Compound & Space group & Case & Theory & Remark & Result \\
\hline
CdGa₂HfO₆(101̄0) surface & P3̄m1, no. 164 & 11.9 Å film & HSE06 hybrid DFT & - & average distance from each atom to its closest neighbor 1.912 angstrom; z_max − z_min of the slab's atomic positions 11.20 angstrom; shortest interatomic contact 1.740 angstrom \\
Fe7Co & Pmmm & neutral Co vacancy, 32-atom cell & r2SCAN+rVV10 & - & electronic DOS in a window of about ±0.4 eV centered on the Fermi energy 0.636 states/eV per atom; spin polarisation in the vicinity of the Fermi level -56.61 %; M_tot per cell 80.2 Bohr magnetons; largest on-site spin moment 2.958 Bohr magnetons \\
Ge₄SiC & I4̄m2, no. 119 & Va_C⁰ center, 30-atom cell & AM05 & - & electronic DOS in a window of about ±0.4 eV centered on the Fermi energy 0.227 states/eV per atom \\
MoW₅S₃Te₉ & P3, no. 143 & close pair & B3LYP & doubtful & theoretical max. energy gap near EF 0.956 eV; theoretical energy gap between occupied and unoccupied states 0.956 eV \\
SnGe₂Si₅ & I4̄2m, no. 121 & - & HSE06 hybrid DFT & - & median optical transition energy 4.398 eV \\
GaAl₂P₂Sb & Imm2, no. 44 & - & AM05 & - & theoretical max. energy gap near EF 0.749 eV; theoretical energy gap between occupied and unoccupied states 0.749 eV \\
Y₃Pt₂AuZn₃ & P6̄2m, no. 189 & - & DFT (PBEsol) & - & stiffness matrix element C33 133.4 GPa; stiffness matrix element C44 47.21 GPa; isotropic Poisson ratio (VRH) 0.348; polycrystalline longitudinal sound velocity 3.973 km s⁻¹; S-wave velocity of the polycrystalline material 1.919 km s⁻¹; Debye temperature derived from elastic moduli 239.6 K \\
NbPd₁₂Al₃ & P4/mmm, no. 123 & Zn_Pd center (site 2 of 5), 8.33% Zn & HSE12s & - & electronic DOS in a window of about ±0.4 eV centered on the Fermi energy 0.173 states/eV per atom \\
PtAgCuAl3 & Pmm2 & neutral Al-on-Cu antisite, 24-atom cell & AM05 & - & electronic DOS in a window of about ±0.4 eV centered on the Fermi energy 0.377 states/eV per atom \\
Rb₂PdH₄ & I4/mmm, no. 139 & - & SevenNet-l3i5 (machine-learned potential) & - & GH 5.45 GPa; Hill-averaged Young's modulus 14.45 GPa; stiffness matrix element C11 18.95 GPa; stiffness matrix element C12 10.41 GPa; stiffness matrix element C13 9.72 GPa; stiffness matrix element C33 27.88 GPa \\
Au8Sn & I4/mmm & (100) surface, 8.8 Å film & DFT (PBEsol) & - & surface energy per unit area 1.0 J/m^2 \\
Ta₂Zn₃Al₃ & Pmmm, no. 47 & In_Zn center (next to 4 Al, 4 Ta and 4 Zn), 1 in 12 & TM & doubtful: it includes the strain energy of another functional's geometry & ΔE_sub 1.0 eV \\
ZrTaIr₂(110) surface & P4/mmm, no. 123 & 4.2 Å film & HSE06 hybrid DFT & - & E_vac − EF 4.0 eV \\
GaBNP(112̄0) surface & P3m1, no. 156 & 7.9 Å film & r2SCAN+D4 & - & electron affinity (EA) 3.8 eV \\
Ti2Au2C & R-3m & (10-11) surface, 5.2 Å film & r2SCAN meta-GGA & - & electronic DOS in a window of about ±0.2 eV centered on the Fermi energy 0.454 states/eV per atom \\
2H-WTe2 & P63/mmc & Zn substituting for W, 1 in 8 & MACE-MPA-0 (machine-learned potential) & doubtful: it includes the strain energy of another functional's geometry & ΔE_sub 1.2 eV \\
Fe₅Co₆Al & - & (001)-oriented film, about 12 Å thick ({110} on the underlying cubic axes) & r2SCAN meta-GGA & - & electronic DOS in a window of about ±0.2 eV centered on the Fermi energy 0.387 states/eV per atom; spin polarisation in the vicinity of the Fermi level -25.02 %; largest on-site spin moment 3.126 Bohr magnetons \\
V₅W₄Ru & - & (101)-oriented film, about 9 Å thick ({510} on the underlying cubic axes), with Cr for the outermost V & r2SCAN meta-GGA & - & magnetic moment 0.1 μB/atom \\
Hf₄Co₇Ge₆ & Im3̄m, no. 229 & Ir_Co center (6-fold site), 1 in 14 & optB88-vdW & - & electronic DOS in a window of about ±0.4 eV centered on the Fermi energy 0.510 states/eV per atom \\
PtPd9Au2 & P4/mmm & In substituting for Pd (site 2 of 4), 1 in 18 & DFT (PBEsol) & - & ΔE_sub -1.7 eV \\
Nb3Ga2C & P4132 & - & SCAN+rVV10 & doubtful: it includes the strain energy of another functional's geometry & formation energy per atom -0.5 eV/atom \\
Nb₃Au₂ & - & (110)-oriented film, about 10 Å thick, with V for the outermost Nb & HSE06 hybrid DFT & - & E_vac − EF 4.5 eV \\
Ag3As2O8 & P-1 & neutral Ag vacancy (4-fold site), 26-atom cell & DFT (PBEsol) & - & electronic DOS in a window of about ±0.4 eV centered on the Fermi energy 0.280 states/eV per atom \\
Zn₂SSe & Pmc2₁, no. 26 & Va_Se⁰ center (site 2 of 2), 32-atom cell & r2SCAN meta-GGA & - & theoretical max. energy gap near EF 1.814 eV; theoretical energy gap between occupied and unoccupied states 1.814 eV \\